Nb3Mo18Tc4S47 (space group Cm)
functional: HSE06
computed Eg: 0.91 eV

Cu2Ta4O11 (space group C2/c)
functional: HSE06
average volume per atom: 12.2 Å^3/atom

(0001) KIr3O6 surface (space group P63/m)
functional: r2SCAN
WF: 2.17 eV

(100) Mg3ZnTe4 surface (space group P-43m)
functional: r2SCAN+rVV10
surface energy σ: 0.62 J/m²

Pt3Ge (space group C2/m)
functional: r2SCAN
formation energy per atom: -0.32 eV/atom

HoAsO4 (space group I41/amd)
functional: HSE06
remark: 4f levels left out
computed Eg: 6.13 eV

Fe8Co16Sn7Si (space group Fm-3m)
functional: r2SCAN
density: 9.00 g/cm³
formation energy with respect to competing phases: 60 meV per atom
E_coh: 4.48 eV/atom
DOS(EF): 0.16 per eV per atom

CsSr3Pd8Ge2As6 (space group P4/mmm)
functional: PBEsol
formation energy per atom: -0.69 eV/atom